monoclinic HfO2, W(Hf)–Si(Hf), charge -1, spin 1/2, about C1 symmetry, nucleus: O with 1 Si at 1.70 Å and 2 Hf at 2.13 Å, 5.72 Å from the atom with the most spin; r²SCAN on HSE06 geometries (remark: may be spin-contaminated; in a test radical the isotropic part was over 25% off the all-electron value); Fermi contact hyperfine coupling a_iso of ¹⁷O 33.2 MHz; ¹⁷O anisotropic hfi parameter (A∥ − a)/2 7.55 MHz
HfZrO4 [Pc], V(O)–W(Hf), polar orthorhombic phase, Hf and Zr in alternate (001) planes, charge +1, spin 1/2, on the O site with 2 Hf and 2 Zr at a mean 2.19 Å, about C1 symmetry, nucleus: O with 1 W at 2.03 Å, 1 Zr at 2.11 Å and 1 Hf at 2.12 Å, 2.03 Å from the atom with the most spin; DD-PBE0 on HSE06 geometries; Fermi contact hyperfine coupling a_iso of ¹⁷O 3.40 MHz; ¹⁷O anisotropic hfi parameter (A∥ − a)/2 -3.00 MHz; electric quadrupole interaction constant eQV_zz/h of O-17 -2.72 MHz; Voronoi spin population of the atom 0.018 electrons